DFT results

Compound	Space group	System	Method	⁶⁹Ga quadrupole coupling constant [MHz]	Voronoi spin population of the atom [electrons]
wurtzite GaN	P63mc	Fe on Ga's site next to Zn on Ga's site, charge 0, spin 2, about C1 symmetry, nucleus: Ga with 4 N at 1.94 to 1.99 Å, 3.19 Å from the atom with the most spin	PBEsol on HSE06 geometries	13.1	0.007
monoclinic gallia	-	calcium replacing gallium paired with chlorine replacing oxygen (CaGa–ClO), charge +1, spin 1/2, on the O site with 3 Ga at a mean 1.91 Å and the Ga site with 6 O at a mean 2.00 Å, about C1 symmetry, nucleus: Ga with 4 O at 1.81 to 1.91 Å, 1.91 Å from the atom with the most spin	DD-PBE0 on HSE06 geometries	32.1	-0.005